[r2SCAN] Zr31CdGa16 [Fmm2]: V/N = 20 Å³ per atom
[r2SCAN] (110) Be8Cd7P32Sn16Sr surface [P-4]: specific surface energy = 0.7 J/m^2
[r2SCANh] Li16Ta15SbO48 [Cm]: bandgap calculated with spin–orbit coupling (SOC) = 3.98 eV, ρ = 7.66 g/cc, ΔE vs. competing phases = 123 meV/atom
[r2SCAN] Ca2O8V3 [C2/m]: ρ = 3.85 g/cc, ΔE vs. competing phases = 31 meV/atom, energy of cohesion = 6.07 eV/atom
[r2SCAN] F3Li4 [P4/nmm]: weighted surface energy of the Wulff shape = 0.26 J/m^2, area fraction of the dominant facet family in the Wulff shape = 55 %, particle flatness (Wulff model) = 2.93, elongation of the crystal's equilibrium form = 1, formation energy of a 5-nanometer particle = -2.603 eV/atom
[r2SCAN+rVV10] AsBiHg [P3m1]: G = 14 GPa, modulus of elasticity = 36 GPa
[r2SCAN+rVV10] Eu2SrZn [P4/mmm]: ρ = 5.25 g/cc, ΔE vs. competing phases = 33 meV/atom, energy of cohesion = 2.23 eV/atom, density of states at the Fermi energy = 0.76 per eV per atom
[PBEsol] MgZr2O5 [Cmcm]: ρ = 4.45 g/cc, ΔE vs. competing phases = 54 meV/atom